compound, space group, method, remark, magnetization M [Bohr magnetons per atom]
TlAsTe2, No. 227, r²SCAN+rVV10, -, 0.0
MgCuAlH6, P42nm, r²SCAN, -, 0.0
chromium iridium nitride Cr3IrN, No. 115, PBEsol, -, 0.1
BaO2H2(O2), No. 15, r²SCAN, -, 0.0
titanium nickel telluride TiNi4Te, No. 216, r²SCAN, -, 0.3
Hf2WTc3, Ama2, r²SCAN, -, 0.0
Fe3O3(OH)2, P21/m, r²SCAN+U, the magnetic order is undecided, 0.1
IOF3, P212121, HSE06+D3, -, 0.0
cesium lutetium cadmium telluride CsLuCd3Te5, No. 160, r²SCAN, -, 0.0
rubidium sodium hafnium fluoride RbNaHfF6, No. 216, r²SCAN, -, 0.0
Li2CoGa4, P4/mmm, r²SCAN, -, 0.0
cesium sodium zirconium arsenide Cs3Na2ZrAs3, No. 12, PBE, -, 0.0